First-principles data

PBEsol gives orthorhombic Mg6Zn2Te7Se (Imm2) (-1.5% (001) biaxial strain) a computed band gap of 0.44 eV.